Calculated properties

SrPdCl6 [R-3m] by PET-MAD-S 1.6 (machine-learned potential) (remark: doubtful: it relaxed to a cell whose proportions differ from the given one's by over 8%) → ΔE_f -1.38 eV/atom
Mo₂CrRuN₄ [#164] by DFT-PBEsol → ΔE_f -0.35 eV/atom
Zn2Cd2SeTe3 [Amm2] by DFT-r2SCAN → ΔE_f -0.59 eV/atom
Ta₂CrRu [#123] by DFT-r2SCAN → ΔE_f -0.29 eV/atom
Ti₆Ga₂O [#225] by RPA@r²SCAN → ΔE_f -0.92 eV/atom
Ni₂In₅ [#12] by DFT-HSE06 → ΔE_f 0.03 eV/atom
InAl6P2As5 [Imm2] by DFT-r2SCAN → ΔE_f -0.61 eV/atom
Cu7Fe [Fm-3m] by MACE-MPA-0 (machine-learned potential) (remark: not the ground state) → ΔE_f 0.11 eV/atom
Cs₂N₃Cl [#127] by DFT-HSE06 (remark: doubtful: it includes the strain energy of another functional's geometry) → ΔE_f -0.74 eV/atom
Y₂CrAlO₆ [#123] by DFT-PBEsol (remark: not the ground state) → ΔE_f -2.95 eV/atom
Ta2HgBr6 [C2/m] by SevenNet-l3i5 (machine-learned potential) (remark: doubtful: it includes the strain energy of another functional's geometry) → ΔE_f -0.75 eV/atom
CrNiPd₆ [#123] by MACE-MPA-0 (machine-learned potential) (remark: not the ground state) → ΔE_f -0.02 eV/atom
MgTaCu₄ [#216] by PET-OMAD-S (machine-learned potential) → ΔE_f 0.06 eV/atom
HfPtSe₄ [#12] by rSCAN (remark: doubtful: it includes the strain energy of another functional's geometry) → ΔE_f -0.91 eV/atom
InAl₂B₅N₈ [#156] by r²SCAN+D3(BJ)-ATM → ΔE_f -0.31 eV/atom
CdHgTiSe₄ [#82] by DFT-r2SCAN → ΔE_f -0.73 eV/atom
Ba2SrIrS6 [Fm-3m] by GAM → ΔE_f -0.81 eV/atom
Sb₃GaN₄ [#156] by MACE-MPA-0 (machine-learned potential) (remark: doubtful: it relaxed to a cell whose proportions differ from the given one's by over 8%) → ΔE_f 0.37 eV/atom
CuSnAgIn [#25] by DFT (LDA) (remark: doubtful: it includes the strain energy of another functional's geometry) → ΔE_f 0.12 eV/atom
Cu₅Zn₄Tl [#123] by PET-OMAD-S (machine-learned potential) → ΔE_f 0.00 eV/atom
SnSi6CGe6 [R3m] by MACE-MPA-0 (machine-learned potential) → ΔE_f 0.22 eV/atom
NiGe [#198] by PET-OMat-S (machine-learned potential) → ΔE_f -0.17 eV/atom
Mn₃Fe₃Pt₂Ni₄ [#10] by OFR2 (remark: doubtful: it includes the strain energy of another functional's geometry) → ΔE_f -0.11 eV/atom
C₂₂H₁₂O₄ [#2] by rVV10 (remark: doubtful: the cell isn't fully relaxed) → ΔE_f -0.18 eV/atom
TiSnPtS₆ [#156] by optPBE-vdW (remark: doubtful: it includes the strain energy of another functional's geometry) → ΔE_f -0.79 eV/atom
EuMgBi₂ [#139] by DFT-PBEsol → ΔE_f -0.63 eV/atom
Zr₄N₃ [#12] by DFT-PBEsol → ΔE_f -1.72 eV/atom
TiSn3SSe7 [Pm] by DFT (LDA) (remark: doubtful: it includes the strain energy of another functional's geometry) → ΔE_f -0.51 eV/atom
C₈H₇IO₂Ru [#2] by optB88-vdW (remark: doubtful: it includes the strain energy of another functional's geometry) → ΔE_f -0.22 eV/atom
Sc₃HfCd₄ [#123] by BLYP → ΔE_f -0.17 eV/atom
La₅P₄S [#71] by DFT-PBEsol → ΔE_f -1.74 eV/atom
Cd₈S₅SeTe₂ [#10] by MACE-MPA-0 (machine-learned potential) → ΔE_f -0.42 eV/atom